Simulation summary

At the r2SCAN+rVV10 level, C4H8MgN2O8S (space group P-1) shows a number of electrons in occupied 2p states per O atom of 4.9, a band center ε_2p − E_VBM of occupied O states of -3.14 eV, a number of electrons in occupied 3p states per S atom of 3.2 and a band center ε_3p − E_VBM of occupied S states of -3.35 eV.